| crystal | space group | theory | L* (CIELAB colour) | a* | color parameter b* | CIE 1976 a,b chroma |
|---|---|---|---|---|---|---|
| monoclinic GaIn5Ag4 | #12 | r²SCAN | 93 | 0.00 | 1 | 1 |
| orthorhombic Pd4Sc | #74 | r²SCAN | 81 | 0.00 | 1 | 1 |
| rhombohedral Bi2PtPd2 | #166 | r²SCAN | 84 | 1 | 6 | 6 |
| orthorhombic Nb13Ti3 | #38 | r²SCAN | 77 | 2 | -2 | 3 |
| orthorhombic Au6Ca2Ba | #71 | r²SCAN | 76 | -1 | 3 | 4 |
| Sr2Pd4Sn3Si | P-4m2 | r²SCAN | 85 | -1 | 16 | 16 |
| hexagonal Al13Au9Ba4 | #187 | r²SCAN | 79 | 3 | 5 | 6 |
| tetragonal InAu5Sc4 | #123 | r²SCAN | 76 | 2 | 9 | 9 |
| Pt2Ag3Au2 | C2/m | r²SCAN | 81 | 1 | 4 | 5 |
| tetragonal Bi4Au3MgBa2 | #115 | r2SCAN+rVV10 | 74 | 2 | -3 | 4 |
| La3Rh2Pd2Ge4 | Immm | r²SCAN | 70 | 4 | -3 | 5 |
| hexagonal Sn3Pd3Mg2 | #193 | r²SCAN | 85 | -2 | 2 | 3 |
| orthorhombic Zn2Ag3La | #63 | r²SCAN | 84 | -3 | 6 | 7 |
| SrCaMg | I4mm | r²SCAN | 85 | 2 | 13 | 14 |
| La4RuZn | C2/c | r²SCAN | 77 | -1 | 2 | 3 |
| hexagonal InSc4SbN2 | #187 | r²SCAN | 79 | 3 | 15 | 15 |